Calculated properties

r²SCAN+rVV10 predicts that the reaction O-Mo(NtBu)2(NMe2)* → O-Mo(NtBu)(NMe2)(NH)* + Me2C=CH2 (alkene elimination; following O-H* + Mo(NtBu)2(NMe2)2 → O-Mo(NtBu)2(NMe2)* + HNMe2; the grafted Mo is bonded to one O of the surface) on low-cristobalite SiO2(101) with 4.9 single silanol groups per square nanometre (in-plane supercell area 1.63 nm²) (remark: not checked against measurements; a lower path may exist) has an energy barrier measured from an intermediate of 2.20 eV, an Ea,rev (from an intermediate) of 0.83 eV and a max(Ej − Ei) over all states i and later states j of the reaction path, including the desorbed state of 2.24 eV.

r²SCAN+rVV10 gives the etch step (*Si)SiH2(OH) → *Si(OH) + SiH2(g) (SiH2 leaving) on Si(111), with one H on each top Si atom (1.15 nm² cell) (remark: this method missed its lab check on barriers; the products lie above the transition state; the saddle covers only part of the step) a ΔE‡ of 1.94 eV.

RPBE//r²SCAN+rVV10 gives the etch step (*N)2(*NH)Si(SH) + HF(g) + H2O(g) → (*N)2(*NH)SiF + H2O(g) + H2S(g) (HF replacing SH, with H2O as the proton's relay) on β-Si3N4(0001) slab capped with 6.0 NH2/nm² and 6.0 NH/nm² (A_cell = 1.50 nm²) (remark: r2SCAN+rVV10 missed its lab check on barriers; a barrierless path may exist; a higher saddle may lie on the way; a lower adsorbed state, with the proton already passed, may exist) an E(TS) − E(adsorbed reactants) of 1.91 eV.

rev-vdW-DF2//r²SCAN+rVV10 gives the reaction SiH2* → Si* + H2(g) (elimination from an adsorbed fragment; the group's H leaves with one of its own H atoms) bridging the two atoms of one dimer (Ge and Ge) on otherwise clean silicon (001)-(2×1) surface whose top atomic layer is germanium (in-plane supercell area 2.36 nm²) (remark: not checked against measurements; a higher saddle may lie on the way) a forward reaction barrier, Ea,fwd of 1.66 eV and an Eb,rev referenced to the adsorbed products of 0.49 eV.

RPBE//r²SCAN+rVV10 predicts that the reaction PH3(g) → PH2* + H* (dissociative adsorption) at two bonded surface atoms (bare Ge and bare Ge) on otherwise H-passivated Ge(110) surface (in-plane supercell area 1.36 nm²) (remark: r2SCAN+rVV10 missed its lab check on barriers) has a surface reaction barrier from the adsorbed reactant, E_act of 0.85 eV, a relative energy of the transition state (zero = separated reactants) of 0.67 eV and a reverse activation energy of 1.45 eV.

rev-vdW-DF2//r²SCAN+rVV10 gives the reaction Hf(NMe2)3* → Hf(NMe2)2* + NMe2* (further dissociation; following Hf(NMe2)4 → Hf(NMe2)3* + NMe2*; the grafted Hf is bonded to one N of the surface) on adsorbate-free TiN(100) (in-plane supercell area 1.16 nm²) (remark: not checked against measurements; its electronic state is in doubt) a forward reaction barrier, Ea,fwd of 1.71 eV.